Computed values

According to Tersoff (force field), Ge3Si in Pmma (-1.5% biaxial strain in the (010) plane) (remark: without LO-TO splitting) has a highest optical phonon frequency at Γ of 449 cm^-1.

At the TASK level, Sc2HfInC in P4/mmm (+0.5% uniaxial strain along [110]) shows a calculated band gap of 0.00 eV.